{"formula": "reaction HI* → H* + I* on Ru(0001) precovered with 1.3 dmpd per nm²", "case": "1.59 nm² cell, dmpd: 2,4-dimethylpentadienyl", "xc": "optB88-vdW//rev-vdW-DF2", "remark": "the same calculation in rev-vdW-DF2 missed its lab check on clean surfaces' barriers; the clean surface's value is doubtful; the saddle is mainly another motion than the bond's breaking; the clean surface's cell may differ in width", "TS energy shift, covered minus clean surface, gas-referenced [eV]": 0.16}
{"formula": "reaction Mo(CH2CHCH2)Cp(CO)2* → Mo(CH2CHCH2)Cp(CO)* + CO* on Mo(321) precovered with 6.6 CO per nm²", "case": "cell cross-section 1.67 nm^2", "xc": "rev-vdW-DF2", "remark": "this method missed its lab check on clean surfaces' barriers; the saddle has no imaginary mode on a rigid slab; the clean surface was searched harder than the layer; the saddle is mainly another motion than the bond's breaking", "TS energy shift, covered minus clean surface, gas-referenced [eV]": 1.70}